First-principles data

Cu adatom on a pseudomorphic monolayer of Zn on Cu(111) / r2SCAN+rVV10 (remark: the added element's arrangement is assumed) / d_min(adatom–Zn) at the lowest-energy adsorption site: 2.33 angstrom / adatom z coordinate at its ground-state site, with the clean surface's topmost atom at z = 0: 1.68 angstrom / Bader charge at the most stable site: -0.04 e / adatom local spin magnetic moment, magnitude, by Hirshfeld analysis at the energetically most favorable site: 0.00 Bohr magnetons